LaTa2N4 in Cmcm, Y substituting for La, 1 in 6 by PBEsol => DOS near E<sub>F</sub> (about ±0.4 eV) 0.172 states/eV per atom